DFT results

compound & system & method & remark & deformation energy of the surface [eV] & deformation energy of the adsorbate [eV] & interaction energy of the deformed adsorbate and surface [eV] & nonlocal dispersion term of the adsorption energy [eV] \\
\hline
NEt3 adsorbed on amorphous SiO2 with 4.1 Si-CH3 per nm² & molecular adsorption, coverage 0.69 nm⁻² & r2SCAN+rVV10 & one small patch, and a learned potential made the glass & 0.07 & 0.04 & -0.77 & -0.57 \\